Computed values

Within rev-vdW-DF2, AlTlCu2Se3S (P1) (remark: doubtful: it includes the strain energy of another functional's geometry) is found to have a formation energy of -0.5 eV per atom.

Within PET-MAD-S 1.6 (machine-learned potential), Ag3Cu (P63/mmc) is found to have a formation energy of 0.1 eV per atom.

Within DFT-r2SCAN, Sn2Al2Mg4CaSr (Amm2) is found to have a formation energy of -0.3 eV per atom.

VZrC (Cmmm) was studied in r2SCAN+SOC (remark: doubtful: it includes the strain energy of another functional's geometry), where its formation energy equals -0.6 eV per atom.

Al2Rh3Nb (P4/mmm) was studied in WC (remark: doubtful: it includes the strain energy of another functional's geometry), where its formation energy equals -0.9 eV per atom.

Within DFT-HSE06, Sn4SiGe3 (R3m) is found to have a formation energy of 0.1 eV per atom.

Within DFT (LDA), BAl4As4Sb (I-4m2) is found to have a formation energy of -0.2 eV per atom.

Within vdW-DF-cx, Sc4SbTe4 (C2/m) (remark: doubtful: it includes the strain energy of another functional's geometry) is found to have a formation energy of -1.2 eV per atom.

MoHfSi2C4 (P3m1) was studied in RPA@r2SCAN, where its formation energy equals 0.1 eV per atom.

Within PET-MAD-S 1.6 (machine-learned potential), Zn3SSe2 (P31m) is found to have a formation energy of -0.9 eV per atom.

Co2MoB2 (I4/mmm) was studied in PET-OMat-S (machine-learned potential), where its formation energy equals -0.3 eV per atom.

Within DFT-HSE06, MoHf2N3 (Immm) is found to have a formation energy of -1.3 eV per atom.

AlGa3Sb2As2 (Pm) was studied in DFT-PBEsol, where its formation energy equals -0.2 eV per atom.

Within optB88-vdW, GaPtTa (P63/mmc) is found to have a formation energy of -0.5 eV per atom.

BaMgAu (P-6m2) was studied in DFT-r2SCAN, where its formation energy equals -0.5 eV per atom.

Within PET-MAD-S 1.6 (machine-learned potential), ZnAu4Al3 (P4/mmm) is found to have a formation energy of -0.2 eV per atom.